r2SCAN+rVV10 predicts that GeMoN2S in P3m1 has a calculated band gap of 1.52 eV.
r²SCAN predicts that hexagonal Mg2Ni in P6222 has a density of 3.55 g/cm³, an energy above competing phases of -32 meV/atom, a cohesive energy of 2.81 eV/atom and a states at Fermi level of 0.47 per eV per atom. In the lab, it shows a density of 3.46 g/cm³ (Mg2Ni type).
r²SCAN predicts that the Na-Y-Sn compound NaYSn in P63/mmc has a formation energy of -0.61 eV per atom.
r²SCAN predicts that the cesium mercury rhodium fluoride Cs2HgRhF6 in Fm-3m has a formation energy of -2.19 eV per atom.